Computed values

Task: estimate the r2SCAN+rVV10 result for the band of the Al-F stretch of F bonded to Al and Mo (the lower in wavenumber of 2 such; 3 modes per cell) at the reacting site after the step MoF6 → MoF5* + F* on clean Al(111) (A_cell = 1.1 nm²) (remark: not checked against measurements; the product may have lower forms).
Answer: per-cell infrared absorption intensity for light polarized normal to the surface 6.0 km/mol

Q: What does r2SCAN with semicore states give for a Zn atom (bonded to 4 O at 1.94 to 2.05 Å) in non-crystalline In–Ga–Zn oxide with [In]:[Ga]:[Zn] = 5:1:6 (quenched, defect-free, sample ID 7) (remark: such values missed their lab check; a learned potential made the glass)?
A: The QCC C_Q for Zn-67 is 30.6 MHz.

Q: What does r2SCAN+rVV10//rev-vdW-DF2 give for the reaction Hf(CH3)2Cp2* → Hf(CH3)Cp2* + CH3* on Si-terminated HfSi(210) (axes b < c < a) (remark: this method puts whole depositions too far uphill)?
A: The reaction energy with each species adsorbed separately is -0.27 eV.

Q: What does rev-vdW-DF2 give for an ordered monolayer of the alkyne C6H10 (C-H* + R-C≡CH → C-CH=CHR*, R = butyl) on fully H-terminated diamond (111), i.e. one H atop each top-layer C (grafting density 5.21 molecules/nm², 2 per simulation cell) (remark: not checked against measurements)?
A: The reaction energy per molecule relative to the uncoated surface and gas-phase molecules (negative = favorable) is -1.52 eV and the SAM formation energy per area vs the unfunctionalized surface and gas-phase precursor (favorable when negative) is -7.9 eV/nm².

Q: What does r2SCAN-D4/SMD//B3LYP-D4 give for the aqueous cleavage of the Ge-O bond of Ge(GeH3)2(OH)-OGeH3 (a cluster model of germanium's native oxide) by H2O2 (keeping its O-O bond) (3 further explicit waters, etchant at 1 mol/L, associative path) (remark: this method missed its lab check)?
A: The free energy of the pre-reaction complex with respect to the isolated reactants at 25 °C is 8.5 kJ mol⁻¹, the G(first intermediate, adduct) − G(separated reactants) at 25 °C is 68.7 kJ mol⁻¹, the ΔG of the second intermediate vs. separated reactants (adduct, 25 °C) is 66.4 kJ mol⁻¹, the G(TS3) − G(separated reactants) at 25 °C for Ge–O bond breaking with 2 H transfers is 66.4 kJ mol⁻¹ and the free energy of the product complex with respect to the isolated reactants at 25 °C is 11.3 kJ mol⁻¹.

Q: What does DD-r2SCAN give for C on O's site in MgO (Fm-3m) (net spin 2 μB at charge 0 and 1 μB at charge -1) (remark: from an extrapolated curve; such values missed their lab check)?
A: The energy released on relaxing charge state 0 from the equilibrium geometry of charge state -1 to its own is 1.26 eV and the Huang–Rhys factor on the q = 0 potential energy surface, starting from the q = -1 structure is 19.

Q: What does PBEsol ΔSCF on HSE06 geometries give for a Si atom (bonded to 1 N at 1.76 Å, 1 O at 1.79 Å and 2 C at 1.80 to 1.82 Å; bonded to the added N; 0.9 Å into the 4H-SiC from the interface) at N on C's site with added H (charge +2; 0.5 Å into the 4H-SiC from the interface) in a stack of SiO2 on 4H-SiC(11-20) (remark: atoms' shifts narrowly missed their lab check; one small model of the interface; the frozen core made Si's shifts 12% too large in test molecules)?
A: The Si 2p binding energy minus its average over interior sites of the 4H-SiC without the defect is 2.49 eV, the Si 2p ΔBE (initial-state part, ref. mean BE inside 4H-SiC without the defect) is 2.19 eV and the screening contribution to the Si 2p binding-energy shift, referenced to the average peak position inside the 4H-SiC without the defect is 0.30 eV.

Q: What does rev-vdW-DF2 give for the reaction IrCp(CO)2* → Ir(CO)2* + (Cp)* on Ir(211) precovered with 5.5 H per nm² (lateral cell area: 1.82 nm²) (remark: the saddle is mainly another motion than the bond's breaking)?
A: The iridium-carbon distance in the activated complex (bond being broken) is 2.22 Å, the ν_imag of the transition state (magnitude, slab frozen) is 64 1/cm, the net Bader charge of the adsorbate at the transition state is 0.15 e and the zero-point energy contribution to the forward activation barrier is 0.00 eV.

Task: estimate the DD-r2SCAN result for Al on Si's site next to In on Si's site in diamond cubic Si (Fd-3m) (net spin 0 μB at charge 0 and 1 μB at charge -1) (remark: such values missed their lab check).
Answer: luminescence band width at 0 K for capture of an electron by the defect with charge 0 0.17 eV and FWHM at 0 K of the luminescence from hole capture by a centre of charge -1 0.13 eV

Task: estimate the r2SCAN meta-GGA result for the P-doped coincidence interface between Ru(0001) and Ti(0001) (one impurity atom per 1.01 nm², near-coincidence match of 16:13 surface cells, in-plane rotation 13.9°, misfit accommodated by straining the titanium 2.2% and 2.2%) (remark: not checked against measurements; an idealized interface, with no sites tried inside the Ti; a lower structure may exist; the conductor would break within itself first).
Answer: FS segregation energy on the Ti side of the fracture (reference: substitutional solute in bulk Ru, negative = bound) -2.55 eV

Task: estimate the optB88-vdW//rev-vdW-DF2 result for the reaction N(CH3)2* → CH3N* + CH3* on Al-terminated D023-ZrAl3(110) (remark: the same calculation in rev-vdW-DF2 missed its lab check).
Answer: barrier height from the adsorbed reactant to the transition state 2.08 eV

Task: estimate the r2SCAN meta-GGA result for a Ga atom (bonded to 4 O; 3.27 Å from the defect) at interstitial H (charge +1; as a hydroxyl; nearest metals Zn at 2.3 Å, Ga at 2.4 Å, Zn at 2.5 Å, Ga at 2.6 Å and Zn at 3.1 Å) in non-crystalline In–Ga–Zn oxide with [In]:[Ga]:[Zn] = 1:1:4 (remark: such values missed their lab check; a learned potential made the glass; includes a lasting rearrangement of the glass).
Answer: ⁷¹Ga quadrupolar coupling constant C_Q -29.0 MHz and quadrupolar asymmetry parameter ηQ 0.48